Compound & Symmetry & Case & Functional & Remark & Result \\
\hline
the gas-phase dissociative electron attachment e⁻ + GaMe3(PH3) → GaMe2(PH3)⁻ (as loosely held pieces) + CH3 & - & - & B2GP-PLYP-D3(BJ)//ωB97X-D3(BJ) & not checked against measurements & reaction threshold energy from thermochemistry at 0 K 2.46 eV \\
gas-phase formation of SiCl$_{2}$I$_{2}$ and HCl from SiCl$_{3}$I and HI by protonolysis & - & - & CCSD(T)//ωB97X-D3(BJ) & - & H(products) − H(reactants) at 298 K 15.4 kJ/mol \\
CuAl$_{2}$ (copper dialuminide) & #140 & randomly distributed substitutional P on Al sites, 18% of Al sites, equivalent to 11.9 per 100 total lattice sites & r²SCAN on PBEsol geometries & many defects may have changed form on relaxing; not fully relaxed & estimated relative weight of Cu states in the Fermi-level PDOS 52 %; estimated relative weight of Al states in the Fermi-level PDOS 34 %; estimated relative weight of P states in the Fermi-level PDOS 14 % \\
cubic yttrium sesquioxide & - & Al-on-Y substitution complexed with a Hf-on-Y substitution, charge-state-specific ground-state geometry & DD-r²SCAN & the supercell may bias an open shell's anisotropy; unreliable, as a carrier is only weakly bound; not checked against measurements & (dE_f/dε_∥)_min over orientations, (001) biaxial strain, tension positive, q = 0 127 meV/%; upper bound over defect orientations of the formation energy change per unit tensile biaxial strain in the (001) plane, defect charge 0 154 meV/%; minimum ∂E$_{form}$/∂ε over orientations, uniaxial tension along [110] with lateral relaxation, charge state 0 -16 meV/%; highest slope of formation energy vs. tensile strain among defect orientations, uniaxial stress along [110], charge 0 119 meV/% \\
amorphous SiO$_{2}$ with 4.1 OH/nm² & - & band of the antisymmetric N-C stretch of CH3 bonded to N (the higher in wavenumber of 2 such; one mode per cell) at the reacting site after the step O-H* + SiMe2(NMe2)2 → O-SiMe(NMe2)2* + CH4, supercell cross-section 1.5 nm² & rev-vdW-DF2 & one small patch, and a learned potential made the glass; the product may have lower forms & avg. bond length (stretching bonds) 1.457 Å \\
Al(CH$_{3}$)$_{3}$ on Al/Ru(10-15) at an Al precoverage of 5.9 atoms/nm² & - & cell cross-section 1.35 nm^2 & r²SCAN+rVV10//rev-vdW-DF2 & the same calculation in rev-vdW-DF2 missed its lab check on clean surfaces; an adsorbed state may be short-lived; it may split as it lands; the clean surface was searched harder than the layer & change in adsorbate binding energy from the clean surface (positive = weakened, negative = strengthened) 0.80 eV \\
(-111) facet of monoclinic HfO$_{2}$ hydroxylated to 2.3 terminal and 2.3 bridging OH sites per nm² & - & band of the bend of OH bonded to two Hf (the higher in wavenumber of 2 such; 3 modes per cell) at the reacting site before the step O-H* + TiCl4 → O-TiCl3* + HCl, supercell cross-section 1.3 nm² & r²SCAN+rVV10 & such values missed their lab check in r2SCAN+rVV10 & lowest harmonic normal-mode frequency within the band 1080 cm^-1; harmonic wave number of the uppermost mode in the band 1089 cm^-1 \\
zinc-blende indium monophosphide & #216 & P self-interstitial, charge 0, Cs symmetry, local vibrational mode: the 3rd highest of 3 found about its light atoms, mostly of atoms other than the defect's P, in a phonon gap & r²SCAN & its lab check passed, but had no case like this & harmonic frequency 252 cm^-1; harmonic wavenumber for a supercell of 64 lattice sites with single-k-point sampling 254 cm^-1 \\
Ga-Zn-O in the amorphous phase (Ga:Zn at. ratio 2:1) & - & Ga atom (bonded to 4 O; 3.26 Å from the defect) at an O vacancy holding two H (charge +2; as one H on metal and a hydroxyl; the missing O was bonded to 2 Ga and 2 Zn; nearest metals Ga at 1.7 Å, Ga at 2.3 Å, Zn at 2.4 Å, Zn at 2.5 Å and Ga at 3.5 Å) & HSE06 on r²SCAN geometries & such values missed their lab check; a learned potential made the glass & ⁷¹Ga quadrupolar coupling constant C_Q -9.0 MHz \\
a 2-atom Mg cluster on monolayer 1T-SnS2 & - & lowest form found, including any reaction with the surface & r²SCAN+rVV10 & this method missed its lab check; it reacts with the surface, and a lower structure may well be missing & energy gain per atom on clustering of isolated adatoms (positive if clustering is favorable) 0.19 eV; per-atom energy with the bulk metal as zero -0.73 eV; average energy per atom needed to remove all atoms of the cluster from the surface to vacuum as free atoms 2.55 eV \\
zinc-blende aluminium arsenide & - & Si-on-Al substitution complexed with a missing As atom, charge-state-specific ground-state geometry & DD-r²SCAN & the pair may not be bound; not checked against measurements & (0/2+) level relative to the valence band maximum 1.02 eV; pressure derivative of the (+2/0) level position above the valence-band maximum -68 meV/GPa; shift per unit pressure of the (+2/0) trap depth measured from the conduction band edge, E$_{C}$ − E$_{T}$ 50 meV/GPa \\
otherwise Cl-covered Si(001)-2×1 & - & reaction I* + H* → HI(g) (recombinative desorption) at the two atoms of one dimer (Si-I and Si-H), 2.36 nm² cell & RPBE//r²SCAN+rVV10 & r2SCAN+rVV10 missed its lab check on barriers; the saddle may be that of another motion & barrier height ΔE‡ 2.23 eV; E$_{a}$,rev (from adsorbed products) 0.07 eV; overall kinetic barrier (largest E$_{later}$ − E$_{earlier}$ over all pairs of states, counting desorption) 2.31 eV \\
aqueous oxidation of the Si-H bond of Si(CH3)3-H (a cluster model of hydrogen-rich SiC or SiCO) by HO2⁻ & - & 3 additional explicit water molecules, 1 M etchant, stepwise oxidation & LC-ωPBE-D3(BJ)/SMD//B3LYP-D4 & this method missed its lab check & ΔG(separated reactants → reactant complex) at 25 °C 17.0 kJ/mol; ΔG$_{TS1}$ referenced to the separate reactants (Si–O bond making and H transfer, T = 25 °C) 107.4 kJ/mol; ΔG for forming the first intermediate, an adduct, from the separate reactants at 25 °C 97.2 kJ/mol; Gibbs free energy of TS2 (Si–H bond cleavage) relative to the separated reactants at 25 °C 102.0 kJ/mol; second-intermediate free energy referenced to the free reactants (bond broken, entering group bonded to the centre, 25 °C) 41.2 kJ/mol; relative Gibbs free energy G$_{rel}$ of TS3 versus separated reactants, H-O formation and O-O bond breaking, 25 °C 135.8 kJ/mol \\
OH- and H-passivated Ge(100)-2×1 (one of each per dimer, OH lining one side of the row and H the other) & - & O atom (in CHO; bonded to C, and to Ge of the surface) of reacted CO (turned into CHO2 (with OH from the slab, on Ge)), areal coverage of 0.78 per square nanometer & r²SCAN on r²SCAN+rVV10 geometries & other products may be lower & atoms-in-molecules (AIM) charge on O in the ground state -1.20 e; atoms-in-molecules (AIM) charge on O with the core vacancy present and its charge counted -0.72 e; increase in the adsorbate's Bader electron population with the core hole (an overestimate of the charge transfer) 0.43 \\
AlMe2(OiPr) adsorbed on θ-TaN(0001), with a full layer of NH in the places of the next N & - & non-dissociative adsorption, θ = 1.12 nm⁻² & r²SCAN+rVV10 & an idealized termination & adsorbate net charge from Bader analysis 0.04 e; Δφ upon adsorption 1.20 eV \\
Ga$_{2}$O$_{3}$ (amorphous) & - & Ga atom (bonded to 5 O; 3.07 Å from the defect) at interstitial H (charge +1; as a hydroxyl; nearest metals Ga at 2.5 Å, Ga at 2.5 Å, Ga at 2.7 Å, Ga at 2.9 Å and Ga at 3.1 Å) & r²SCAN & not checked against measurements; a learned potential made the glass; without the cell's charged background, about 0.2 eV higher per unit of positive charge; with the core hole its sign may differ & initial-state Ga 1s core-level binding energy shift relative to the Ga average in the defect-free film -0.24 eV; change in the atom's initial-state Ga 1s binding energy on introducing the defect -0.02 eV \\
pristine (0001) facet of β-phase Si$_{3}$N$_{4}$ & - & C atom (bonded to 3 H and N; one of 4 alike) of intact adsorbed SiMe2(NMe2)2, areal coverage of 0.67 per square nanometer & PBEsol ΔSCF on r²SCAN+rVV10 geometries & its lab check passed, but had no case like this; the surface is metastable, as it has a lower form; at best metastable, as a reacted form is lower & binding energy E$_{b}$ of the carbon 1s level with respect to the vacuum level of the surface without adsorbates (calibrated to one measured line) 291.18 eV \\
3C-carborundum & - & Pb-on-C substitution, q = +3, 3 unpaired spins, without phonon-carrier scattering & HSE06 (partly with r²SCAN force constants) + T-matrix and Boltzmann transport & the same calculation in r2SCAN missed its lab check on dopants that give free carriers; the defect's scattering is probably a little low; leaves out scattering by the defect's spin or reorientation; from a small supercell, whose images affect the defect strongly & κ$_{lat}$(300 K) at a defect concentration of 1×10¹⁷ cm⁻³ 537 W m⁻¹ K⁻¹; phonon heat conductivity for 1 × 10¹⁸ defects per cubic centimetre at 300 K 514 W m⁻¹ K⁻¹; 300 K lattice thermal conductivity at a defect density of 1E19 cm-3 388 W m⁻¹ K⁻¹; lattice thermal conductivity at 300 K for a defect concentration of 1 × 10²⁰ cm⁻³ 150 W m⁻¹ K⁻¹ \\
zircon-type ZrSiO$_{4}$ & - & In interstitial defect, most stable configuration on the diffusion path & r²SCAN & not checked against measurements & min eig(P$_{ij}$), elastic dipole tensor, q = +1, E$_{F}$ − E$_{VBM}$ = 0 (positive for expansion) 14.1 eV; middle principal elastic dipole moment at charge +1, Fermi level at VBM (sign convention: positive expands the crystal) 23.0 eV; highest principal component of the elastic dipole tensor, P$_{max}$ (charge state +1, Fermi level at the valence band maximum, positive for expansion of the host) 36.9 eV \\
amorphous In-Ga-Zn oxide (In:Ga:Zn = 5:1:6) & - & O atom (bonded to 1 In and 3 Zn at 1.89 to 2.07 Å), defect-free, quenched sample 7 & HSE06 on r²SCAN geometries & such values missed their lab check; a learned potential made the glass & C_Q (e²qQ/h) of ¹⁷O -1.67 MHz \\
reaction Pt(CH3)2(cod)* → Pt(CH3)(cod)* + CH3* on Pt(111) & - & cod: 1,5-cyclooctadiene & r²SCAN+rVV10//rev-vdW-DF2 & the same calculation in rev-vdW-DF2 missed its lab check; it probably has a faster way to split & activation energy (E$_{a}$) relative to the adsorbed reactant state 0.59 eV; transition-state energy referenced to the vapour-phase reactant -2.08 eV \\
aqueous cleavage of the Si-O bond of Si(OH)3-OPO(OH)2 (a cluster model of phosphosilicate glass) by HF with HCl & - & associative reaction path, 1 M etchant as a preformed complex, 3 added explicit waters & r²SCAN-D4/SMD//B3LYP-D4 & this method missed its lab check & effective activation Gibbs energy at 25 °C (maximum rise above the lowest preceding minimum, reactants included) 39.1 kJ/mol; log10 of the per-bond transition state theory rate in s⁻¹ at 25 °C with 1 M preformed etchant complex 5.9 \\
adsorbed (CH$_{3}$)$_{3}$CNH$_{2}$ on the iridium (111) surface already bearing 1.9 methylcyclopentadienyl groups per square nanometer & - & cell cross-section 1.61 nm^2 & r²SCAN+rVV10//rev-vdW-DF2 & the same calculation in rev-vdW-DF2 missed its lab check on clean surfaces & adsorption energy ΔE$_{ads}$ (exothermic negative) -1.52 eV \\
(La, V):HfO$_{2}$, antipolar orthorhombic Pbca, La/(all cations) = 9.38%, V/(all cations) = 9.38% & - & zero external stress, random alloy modelled by one Hf$_{26}$La$_{3}$V$_{3}$O$_{64}$ SQS & r²SCAN & not checked against measurements & calculated energy band gap (counting any defect levels) 1.54 eV \\